Simulation summary

amorphous InGaZnO₄ quenched at 270 K/ps, O atom (bonded to 1 In, 1 Ga and 1 Zn; to 1 In, 1 Ga and 2 Zn without the defect; 3.36 Å from the defect) at interstitial H (charge -1; as a hydroxyl; nearest metals Ga at 2.5 Å, Zn at 2.6 Å, Zn at 2.7 Å, In at 2.7 Å and Zn at 2.8 Å)
functional: DFT-r2SCAN
remark: not checked against measurements; a learned potential made the glass; it may ionize in a larger cell; metals trap two of the electrons, and in HSE06 such forms are almost never as stable as charge +1; includes a lasting rearrangement of the glass; without the cell's charged background, about 0.2 eV higher per unit of positive charge; with the core hole its sign may differ
ΔEB(O 1s, initial state) with respect to the pristine-film O average: -0.26 eV
defect-induced initial-state shift in the O 1s binding energy of the same atom: -0.82 eV